DFT results

Sr$_2$Cu (space group I4/mcm, tetragonal)
functional: DFT-r2SCAN
formation enthalpy: 0.1 eV/atom

Pb$_5$SnSe$_6$ (space group P2/m, monoclinic)
functional: PET-OMat-S (machine-learned potential)
formation enthalpy: -0.5 eV/atom